Calculated properties

hydroxylated (-111) face of monoclinic-phase ZrO2 bearing 4.5 bridging OH groups per square nanometer, N atom (in C4H12N2Zr; bonded to 2 C and Zr; accepting an H bond from O) of the adsorbed product of the step O-H* + O-Zr(NMe2)3* → (O)2Zr(NMe2)2* + HNMe2 (earlier: Zr(NMe2)4 binds at O-H and loses NMe2 as HNMe2), surface coverage 0.75 nm⁻² by r2SCAN+rVV10 (remark: the product may have lower forms) → smallest bonded N–C distance 1.45 Å, length of the longest nitrogen–carbon bond 1.46 Å, nitrogen–zirconium bond length 2.07 Å, H-to-acceptor distance in the hydrogen bond received from oxygen 2.14 Å, z coordinate relative to the highest non-hydrogen atom of the slab without adsorbate 2.2 Å
α-cristobalite SiO2(101) with 4.9 single silanols per nm², N atom (in a molecule with no bond to the surface; bonded to 3 C; accepting an H bond from O; one of 2 alike) of intact adsorbed tetramethylethylenediamine, coverage 0.61 per nm² by r2SCAN+rVV10 → smallest bonded N–C distance 1.46 Å, length of the longest nitrogen–carbon bond 1.47 Å, H-to-acceptor distance in the hydrogen bond received from oxygen 1.61 Å, z coordinate relative to the highest non-hydrogen atom of the slab without adsorbate 2.2 Å
hydroxylated α-Al2O3(0001), with 15.3 bridging OH per nm², N atom (in a molecule with no bond to the surface; bonded to 2 C and Hf; accepting an H bond from O; one of 4 alike) of intact adsorbed Hf(NEtMe)4, coverage 0.73 per nm² by r2SCAN+rVV10 → smallest bonded N–C distance 1.46 Å, length of the longest nitrogen–carbon bond 1.47 Å, nitrogen–hafnium bond length 2.07 Å, H-to-acceptor distance in the hydrogen bond received from oxygen 2.24 Å, z coordinate relative to the highest non-hydrogen atom of the slab without adsorbate 3.1 Å
Cu2O(111) (clean surface), N atom (in C8H21N2Si; bonded to 2 C and Si) of reacted SiH2(NEt2)2 (split into C8H21N2Si (on Cu and O) and H (on Cu)), surface coverage 0.81 nm⁻² by r2SCAN+rVV10 (remark: another termination may be more stable; the surface is metastable, as it has a lower form; includes a rearrangement of the slab; other products may be lower) → smallest bonded N–C distance 1.46 Å, length of the longest nitrogen–carbon bond 1.47 Å, nitrogen–silicon bond length 1.70 Å, z coordinate relative to the highest non-hydrogen atom of the slab without adsorbate 2.6 Å
bare monoclinic HfO2(-111), N atom (in C6H18N3Sn; bonded to 2 C and Sn, and to Hf of the surface; one of 2 alike) of the adsorbed product of the step Sn(NMe2)4 → Sn(NMe2)3* + NMe2*, coverage 0.76 per nm² by r2SCAN+rVV10 (remark: the product may have lower forms) → smallest bonded N–C distance 1.46 Å, length of the longest nitrogen–carbon bond 1.47 Å, nitrogen–tin bond length 2.13 Å, interatomic distance of the N-Hf bond (adsorbate to substrate) 2.39 Å, z coordinate relative to the highest non-hydrogen atom of the slab without adsorbate 1.4 Å
beta-Si3N4 (0001) (clean surface), N atom (bonded to 2 C and Ta; one of 3 alike) of intact adsorbed Ta(NMe2)5, surface coverage 0.67 nm⁻² by r2SCAN+rVV10 (remark: the surface is metastable, as it has a lower form; at best metastable, as a reacted form is lower) → smallest bonded N–C distance 1.41 Å, length of the longest nitrogen–carbon bond 1.46 Å, nitrogen–tantalum bond length 2.08 Å, z coordinate relative to the highest non-hydrogen atom of the slab without adsorbate 2.5 Å